DFT results

When hexagonal ordered W0.75Mo0.25S2 (space group P-6m2, no. 187) (under biaxial strain of +0.75% in the (0001) plane) is calculated with GFN1-xTB (tight binding), the conduction-band effective mass is 0.85 m0.

We ran PBE on trigonal GaSbO4 (space group P3121, no. 152) and found that its conduction-band effective mass is 0.41 m0.

When Ga2ScN3 (space group P63mc) is calculated with PBE, the conduction-band effective mass is 0.21 m0.

When trigonal ScGaCu2O4 (space group P-3m1, no. 164) is calculated with PBE+U, the conduction-band effective mass is 0.44 m0.

We ran LDA on monoclinic ordered PbSe0.4Te0.6 (space group C2/m, no. 12) (remark: doubtful: the gap is so narrow that the bands may be inverted) and found that its conduction-band effective mass is 0.11 m0.

We ran PBE on orthorhombic TaBiSr2O6 (space group Pmm2, no. 25) and found that its conduction-band effective mass is 2.15 m0.

We ran r2SCAN on cubic ordered AlP0.5As0.5 (space group F-43m, no. 216) and found that its conduction-band effective mass is 0.32 m0.

When rhombohedral BiLiO3 (space group R-3, no. 148) is calculated with optB86b-vdW, the conduction-band effective mass is 0.37 m0.

When orthorhombic SnHfSrBaO6 (space group Pmmm, no. 47) is calculated with r2SCAN+SOC, the conduction-band effective mass is 0.37 m0.

When monoclinic AlGa5N6 (space group Cm, no. 8) is calculated with revPBE+D3(BJ), the conduction-band effective mass is 0.19 m0.

When tetragonal Zr2CaPbO6 (space group I-42m, no. 121) is calculated with MS2 (remark: doubtful), the conduction-band effective mass is 0.44 m0.

When trigonal ordered CuGa0.5Al0.5O2 (space group P-3m1, no. 164) (at the lattice parameters of Cu2InAlO4) is calculated with PBE, the conduction-band effective mass is 0.48 m0.

We ran PBEsol on orthorhombic AlGa6Sb7 (space group Imm2, no. 44) (under biaxial strain of -0.5% in the (001) plane) (remark: doubtful: the gap is so narrow that the bands may be inverted) and found that its conduction-band effective mass is 0.01 m0.

We ran PBEsol on YLuScAlO6 (space group R3) and found that its conduction-band effective mass is 1.99 m0.

When triclinic Li4H4SeSO10 (space group P1, no. 1) (uniaxial strain ∥ [100]: +0.5%) is calculated with PBEsol, the conduction-band effective mass is 1.11 m0.

We ran PBE on BaSrTi2O6 (space group Pm) and found that its conduction-band effective mass is 0.88 m0.